cesium plutonium zirconium selenide (Cs3Pu2ZrSe6) [C2/m, no. 12] by r2SCAN+rVV10 => sizes of spin moments (with spin-orbit coupling, Pu) 4.79 μB, sizes of spin moments (with spin-orbit coupling, Zr) 0.28 μB, net spin moment (with spin-orbit coupling) 10.68 μB per formula unit